{"formula": "lanthanum scandium aluminum oxide (La2ScAlO6)", "sg": "R-3", "case": "(11-20)-oriented surface, film thickness 11.1 Å", "xc": "PBEsol", "E_vac − E_VBM [eV]": 6.0}
{"formula": "Nb3S4", "sg": "P63/m", "case": "neutral S vacancy (6-fold site), 28-atom cell", "xc": "GFN1-xTB (tight binding)", "electronic DOS in a window of about ±0.4 eV centered on the Fermi energy [states/eV per atom]": 1.154}
{"formula": "magnesium manganese sulfide (MgMnS3)", "sg": "R-3", "case": "vanadium atom occupying a Mn lattice site, 1 in every 6 substituted", "xc": "PBEsol", "substitution energy E_sub [eV]": -0.6}
{"formula": "α-GeTe", "case": "(11-20)-oriented surface, film thickness 16.9 Å", "xc": "LDA", "E_vac − E_CBM [eV]": 4.4, "lab value": "GeTe (R3m): electron affinity 4.2 eV (2e+20 carriers per cm³, from Al-Al2O3-GeTe junction, tunnelling)"}
{"formula": "Al2CTe", "sg": "R3m", "case": "neutral H interstitial, 28-atom cell, from the pure elements", "xc": "vdW-DF", "remark": "doubtful: it includes the strain energy of another functional's geometry", "E_form [eV]": 0.5}
{"formula": "α-WSi2", "case": "Nb atom occupying a W lattice site (Nb_W), biaxial ε∥ = -2.4% on (001), doping level 1/9", "xc": "PBEsol", "electronic DOS in a window of about ±0.4 eV centered on the Fermi energy [states/eV per atom]": 0.183}
{"formula": "MgZn2SeTe2", "sg": "Imm2", "case": "(100) surface, 6.4 Å film", "xc": "PBEsol", "E_vac − E_VBM [eV]": 5.4}
{"formula": "scandium indium nitride (Sc3In2N5)", "sg": "Immm", "case": "(010)-oriented surface, film thickness 4.6 Å", "xc": "PBE", "E_vac − E_CBM [eV]": 2.6}
{"formula": "MoSiC2", "sg": "R3m", "xc": "PBEsol", "electronic DOS in a window of about ±0.2 eV centered on the Fermi energy [states/eV per atom]": 0.395, "average vF [10⁵ m/s]": 3.076}
{"formula": "3C-SiC", "case": "(110)-oriented surface, H-capped slab of thickness 6.2 Å", "xc": "LDA", "theoretical smallest direct gap [eV]": 2.371, "lab value": "bulk SiC (3C, F-43m): smallest direct gap 5.8 eV (X5v-X1c critical point transition, assigned with band calculation, reflectivity)"}
{"formula": "titanium cobalt silicide (TiCoSi)", "sg": "P31m", "xc": "PBE", "lattice parameter a [angstrom]": 6.023, "unit-cell parameter c [angstrom]": 3.715}
{"formula": "Sn3S2Se4", "case": "Fe atom occupying a Sn lattice site (Fe_Sn) (next to 3 S and 3 Se) in a sheet, 1 in every 9 substituted", "xc": "HSE06", "theoretical energy gap between occupied and unoccupied states [eV]": 1.399, "net spin magnetic moment per cell [μB]": 2, "maximum site-projected spin moment [μB]": 2.638}
{"formula": "WCu2P2Cl2", "case": "neutral Cl vacancy defect (Vac_Cl) in a sheet, supercell size: 28 atoms, reference: pure elements", "xc": "PBE", "remark": "doubtful: it includes the strain energy of another functional's geometry", "E_form [eV]": 2.6}
{"formula": "calcium niobium titanium oxide (Ca2NbTiO6)", "sg": "P4/mmm", "xc": "SevenNet-l3i5 (machine-learned potential)", "heat of formation [eV per atom]": -2.9}
{"formula": "H3AlS3", "sg": "P212121", "xc": "HSE06@PBE", "theoretical width of the largest electronic gap close to EF [eV]": 3.800, "theoretical energy gap between occupied and unoccupied states [eV]": 3.800}
{"formula": "Ga2Al5PAs6", "sg": "Cm", "xc": "optB88-vdW", "volume [Å³ per atom]": 23}
{"formula": "L1₀-ordered AuAg", "xc": "EAM (force field)", "arithmetic mean of the Voigt and Reuss shear moduli [GPa]": 34.50, "aggregate Young's modulus Y (VRH) [GPa]": 95.48, "enthalpy of mixing ΔH_mix with respect to pure Fm-3m silver and Fm-3m gold [meV/atom]": 1.001}
{"formula": "tin oxide (SnO)", "sg": "Pmn21", "case": "2D form, 3 ML", "xc": "PBE+D3(BJ)", "cleaving energy [J/m²]": 0.4}
{"formula": "SnSi2Ge3", "sg": "P3m1", "case": "(11-20) surface, 4.0 Å film, hydrogen-capped", "xc": "r2SCAN", "theoretical band gap Eg [eV]": 2.3}
{"formula": "V2N3", "sg": "P-3m1", "case": "(10-10) surface, 7.2 Å film", "xc": "r2SCAN", "electronic DOS in a window of about ±0.2 eV centered on the Fermi energy [states/eV per atom]": 0.326}
{"formula": "Mn-Fe-Co compound Mn2Fe2Co", "sg": "C2/m", "xc": "MEAM (force field)", "volume [Å³ per atom]": 12}
{"formula": "NbWMo", "sg": "Fmm2", "case": "(010) surface, 9.0 Å film", "xc": "MACE-MPA-0 (machine-learned potential)", "surface energy [J/m²]": 2.8}
{"formula": "indium gallium aluminum arsenide (In2Ga2AlAs5)", "sg": "R3m", "xc": "PBE", "lowest q = 0 optical phonon frequency ν_opt (minus sign if imaginary) [cm⁻¹]": 35.42}
{"formula": "tungsten titanium telluride (WTiTe4)", "case": "2D form", "xc": "PBEsol", "length of lattice vector b [angstrom]": 6.261, "mean nearest-neighbour distance [angstrom]": 2.725, "thickness excluding van der Waals radii [angstrom]": 3.773, "Te–neighbour distance averaged over the 3 closest atoms [angstrom]": 2.743}
{"formula": "InAl3PAs2Sb", "sg": "Pmm2", "xc": "PBE", "remark": "doubtful", "direction-averaged hole mass mh (harmonic mean) [mₑ]": 0.184}
{"formula": "hafnium sulfide (Hf2S)", "sg": "P63/mmc", "case": "Ta atom occupying a Hf lattice site (Ta_Hf), 1 in every 16 substituted", "xc": "PBE", "electronic DOS in a window of about ±0.4 eV centered on the Fermi energy [states/eV per atom]": 0.491}
{"formula": "In4TeSe2S", "sg": "R3m", "case": "neutral Te vacancy defect (Vac_Te), 32-atom simulation cell", "xc": "HSE06@PBE", "theoretical width of the largest electronic gap close to EF [eV]": 0.682, "theoretical energy gap between occupied and unoccupied states [eV]": 0.682}
{"formula": "Ir-Pt-Rh-Co compound IrPtRh4Co6", "sg": "P1", "xc": "r2SCAN", "theoretical density [g/cc]": 12.50, "mean nearest-neighbour distance [angstrom]": 2.529, "lattice parameter a [angstrom]": 4.925, "length of lattice vector b [angstrom]": 5.366, "unit-cell parameter c [angstrom]": 6.815, "Ir–neighbour distance averaged over the 12 closest atoms [angstrom]": 2.624}
{"formula": "In3PAsSb", "sg": "Cm", "case": "(010)-oriented surface, film thickness 6.6 Å", "xc": "optB86b-vdW", "E_vac − E_VBM [eV]": 5.0}
{"formula": "Ta-W-Mo compound TaWMo2", "sg": "Cmm2", "xc": "LDA", "theoretical band gap Eg [eV]": 0.0}
{"formula": "tantalum niobium nitride (TaNbN2)", "sg": "Pc", "xc": "PBEsol", "volume [Å³ per atom]": 11}
{"formula": "rock salt TiN", "sg": "Fm-3m", "case": "(001)-oriented surface, film thickness 6.3 Å", "xc": "vdW-DF-C09", "electronic DOS in a window of about ±0.2 eV centered on the Fermi energy [states/eV per atom]": 0.391}